We ran GFN1-xTB (tight binding) on tetragonal ordered Si0.75Ge0.25 (space group P-4m2) and found that its mean atomic volume is 22.6 Å3/atom.
When a neutral sulfur vacancy (VS) (next to 3 Cd and 1 In) in a sheet of CdInAlS4 (supercell of 28 atoms) is calculated with HSE06@PBE (remark: doubtful), the ionisation energy is 5.42 eV.
When a neutral single vacancy (VGe) in trigonal germanium (Ge) (space group P-3m1) (biaxial ε_∥ = +1.5% on (0001), 36 atoms/cell) is calculated with hybrid DFT (HSE06), the total spin magnetic moment of the cell is 0.000 μ_B and the maximum spin magnetic moment on a single atom is 0.000 μ_B.
We ran DFT (r2SCAN) on trigonal GaAlInH9 (space group P3m1) (remark: doubtful: it includes the strain energy of another functional's geometry) and found that its excess enthalpy over a mechanical mixture of P-3m1 GaAl2H9 and P-3m1 GaIn2H9 is 10.81 meV/atom.
We ran DFT-PBEsol on the (10-10) surface of PtPdSi (space group P-62m) (11.1 Å film) and found that its near-Fermi-level density of states (DOS, window half-width ≈ 0.2 eV) is 0.262 states/eV per atom.
When a thin (10-10)-oriented layer of In2BiTe3 (film thickness ~8 Å, {211}-oriented with respect to the parent cubic axes, Sc in place of the outermost In) is calculated with DFT-PBEsol (remark: doubtful), the near-Fermi-level density of states (DOS, window half-width ≈ 0.2 eV) is 0.355 states/eV per atom.
We ran DFT-PBE on a (11-20)-oriented surface of hexagonal antiperovskite Ba3NSb (space group P63/mmc) (slab thickness = 11.4 Å) and found that its calculated band-gap energy is 0.23 eV.
We ran DFT-PBE on cadmium replacing indium (CdIn) (next to 1 As and 3 P) in monoclinic In3Al2P2As3 (space group Cm) (on 1 of 9 sublattice sites) and found that its lattice parameter along the a axis is 7.190 angstrom, its unit cell dimension b is 4.157 angstrom, its length of lattice vector c is 17.36 angstrom, its average distance from the impurity site to the 4 nearest atoms is 2.573 angstrom and its volumetric strain based on volume per atom is -0.231 %.